With r2SCAN+rVV10, we obtain for Sc5AsTe5 (space group C2/m) a shear modulus of 41 GPa and a Young's modulus of 100 GPa.

Calculations on MgScGaTiO<sub>6</sub> (space group R3) with DFT (r2SCAN) yield a shear modulus of 90 GPa and a Young's modulus of 235 GPa.

With r2SCAN+U, we obtain for the tungsten rhenium oxide WReO<sub>4</sub> (space group P2<sub>1</sub>2<sub>1</sub>2) a shear modulus of 150 GPa and a Young's modulus of 379 GPa.

With r2SCAN+rVV10, we obtain for the thallium tin sulfide Tl<sub>2</sub>Sn<sub>2</sub>S<sub>3</sub> (space group C2/c) a shear modulus of 11 GPa and a Young's modulus of 29 GPa.

Calculations on LiNiCr(PO<sub>4</sub>)<sub>2</sub> (space group Cm) with r2SCAN+U yield a shear modulus of 79 GPa and a Young's modulus of 196 GPa.

With r2SCAN+rVV10, we obtain for CdSe2 (space group Pnnm) a shear modulus of 17 GPa and a Young's modulus of 46.6 GPa.

With r2SCAN+rVV10, we obtain for nitrosonium hexafluorophosphate (space group P-1) a shear modulus of 11 GPa and a Young's modulus of 29 GPa.

With DFT (r2SCAN), we obtain for AlGeO<sub>3</sub> (space group P-31m) a shear modulus of 77 GPa and a Young's modulus of 197 GPa.